Computed values

Sr₂BiSbO₆ (space group R3, No. 146) / MACE-MPA-0+D3(BJ) (machine-learned potential) / shear modulus (Hill average): 40.09 GPa / Young's modulus (Hill average): 105.6 GPa / elastic constant C11: 178.0 GPa / elastic constant C12: 110.3 GPa / elastic constant C13: 55.21 GPa / elastic constant C33: 116.5 GPa